With SevenNet-l3i5 (machine-learned potential), we obtain for a neutral K vacancy (site 2 of 2) in orthorhombic Nb₂TaK₃O₉ in Amm2, No. 38 (relative to the pure elements, supercell of 30 atoms) a defect formation enthalpy ΔH_f of 4.03 eV.
Calculations on a neutral Sn vacancy in rutile tin dioxide (supercell size: 24 atoms, chemical potential limit: Sn-rich) with r2SCAN+rVV10 (remark: doubtful: it includes the strain energy of another functional's geometry) yield a defect formation enthalpy ΔH_f of 13.66 eV.
With DFT (PBEsol), we obtain for a neutral Al vacancy in hexagonal AlInO₃ in P6₃/mmc, No. 194 (relative to the pure elements, supercell of 30 atoms) a defect formation enthalpy ΔH_f of 11.99 eV.
With TPSS, we obtain for a neutral P antisite on the As site in monoclinic ordered InP₀.₅As₀.₂₅Sb₀.₂₅ in Pm, No. 6 (relative to the pure elements, supercell of 32 atoms) (remark: doubtful: it includes the strain energy of another functional's geometry) a defect formation enthalpy ΔH_f of -0.03 eV.
With MACE-MPA-0 (machine-learned potential), we obtain for a neutral Si-on-Sn antisite in SnSi3Ge4 in Amm2 (under -2% of biaxial strain in the (001) plane, 32-atom cell, from the pure elements) a defect formation enthalpy ΔH_f of -0.34 eV.
Calculations on a neutral Al-on-Cu antisite in RhCuAl4 in I422 (24-atom cell, from the pure elements) with DFT (PBE) yield a defect formation enthalpy ΔH_f of 0.48 eV.
Calculations on a neutral C interstitial in Ti3NbN4 in P4/mmm (32-atom cell, from the pure elements) with DFT (PBE) yield a defect formation enthalpy ΔH_f of 5.14 eV.
Calculations on a neutral Cd vacancy (site 3 of 3) in triclinic ordered Cd₀.₃₇₅Zn₀.₆₂₅S₀.₅Se₀.₅ in P1, No. 1 (relative to the pure elements, supercell of 32 atoms) with DFT (PBEsol) (remark: doubtful) yield a defect formation enthalpy ΔH_f of 3.19 eV.
With DFT-LDA, we obtain for a neutral N interstitial in Hf3Zr3C2N2 in P1 (30-atom cell, from the pure elements) (remark: doubtful) a defect formation enthalpy ΔH_f of -4.23 eV.
Calculations on a neutral Sn vacancy (site 3 of 3) in orthorhombic Sn₃HfO₈ in Pmmm, No. 47 (relative to the pure elements, supercell of 24 atoms) with r2SCAN meta-GGA yield a defect formation enthalpy ΔH_f of 13.40 eV.
Calculations on neutral Li at an interstitial site in hexagonal tin carbide in P6₃mc, No. 186 (supercell size: 48 atoms, chemical potential limit: Sn-rich) with DFT (PBE) (remark: doubtful: it includes the strain energy of another functional's geometry) yield a defect formation enthalpy ΔH_f of 1.10 eV.
With r2SCAN+SOC, we obtain for neutral C at an interstitial site in tetragonal BiY₂O₂ in I4/mmm, No. 139 (biaxial ε_∥ = -0.75%, (001) plane in the ordered lattice's basis, cell size 25 atoms, μ_i at pure-element values) (remark: doubtful: it includes the strain energy of another functional's geometry) a defect formation enthalpy ΔH_f of 3.74 eV.
With r2SCAN+SOC, we obtain for neutral H at an interstitial site in hexagonal Sn₃La₅ in P6₃/mcm, No. 193 (supercell size: 32 atoms, chemical potential limit: La-rich) (remark: doubtful: it includes the strain energy of another functional's geometry) a defect formation enthalpy ΔH_f of -1.03 eV.
Calculations on a neutral S-on-Se antisite (site 4 of 6) in Ga4Se3S in P3m1 (48-atom cell, from the pure elements) with rev-vdW-DF2 yield a defect formation enthalpy ΔH_f of -0.35 eV.
With r2SCAN+D3(BJ), we obtain for the neutral Mg self-interstitial in monoclinic Cd₂MgS₂Se in Cm, No. 8 (biaxial ε_∥ = -2.4%, (112̄0) plane in the ordered lattice's basis, cell size 24 atoms, μ_i at pure-element values) (remark: doubtful: it includes the strain energy of another functional's geometry) a defect formation enthalpy ΔH_f of 1.55 eV.
Calculations on the neutral Ge self-interstitial in monoclinic ordered Si₀.₁₂₅Ge₀.₈₇₅ in Cm, No. 8 (supercell size: 32 atoms, chemical potential limit: Si-rich) with r2SCAN meta-GGA (remark: doubtful: it includes the strain energy of another functional's geometry) yield a defect formation enthalpy ΔH_f of 3.18 eV.
Calculations on neutral Li at an interstitial site in monoclinic BiSb₃SeTe₅ in Cm, No. 8 (relative to the pure elements, supercell of 30 atoms) with PBE+D3(BJ) yield a defect formation enthalpy ΔH_f of -0.79 eV.
With r2SCAN meta-GGA, we obtain for a neutral P antisite on the As site (site 3 of 5) in monoclinic Ga₇PAs₅Sb in Cm, No. 8 (relative to the pure elements, supercell of 42 atoms) a defect formation enthalpy ΔH_f of -0.05 eV.
Calculations on neutral O at an interstitial site in trigonal WTaSSe₃ in P3m1, No. 156 (relative to the pure elements, supercell of 24 atoms) with rVV10 yield a defect formation enthalpy ΔH_f of -1.37 eV.
With PET-MAD-S 1.6 (machine-learned potential), we obtain for a neutral Ti vacancy in hexagonal AlTaTiC in P6₃mc, No. 186 (relative to the pure elements, supercell of 32 atoms) a defect formation enthalpy ΔH_f of 4.61 eV.
Calculations on a neutral P antisite on the Ga site in trigonal ordered Ga₀.₅Al₀.₅P in P3m1, No. 156 (relative to the pure elements, supercell of 36 atoms) with SevenNet-0 (machine-learned potential) yield a defect formation enthalpy ΔH_f of 1.29 eV.
Calculations on a neutral Se vacancy (site 3 of 7) in monoclinic ordered WS₀.₂₅Se₁.₇₅ in Pm, No. 6 (relative to the pure elements, supercell of 24 atoms) with PET-OMat-S (machine-learned potential) (remark: doubtful: it includes the strain energy of another functional's geometry) yield a defect formation enthalpy ΔH_f of 2.86 eV.
With PET-OMat-S (machine-learned potential), we obtain for a neutral C antisite on the Si site in 2H-silicon carbide in P6₃mc, No. 186 (supercell size: 36 atoms, chemical potential limit: C-rich) a defect formation enthalpy ΔH_f of 2.96 eV.
Calculations on a neutral Se vacancy in trigonal ZrSeTe in P3m1, No. 156 (relative to the pure elements, supercell of 27 atoms) with PBE+D3(BJ) yield a defect formation enthalpy ΔH_f of 3.46 eV.